r2SCAN+rVV10 gives Tl₂RbBSe₃ (P2₁/m) a net moment of 0.00 μB per atom. r²SCAN gives GaBaSi (P6/mmm) an energy of formation of -0.48 eV per atom.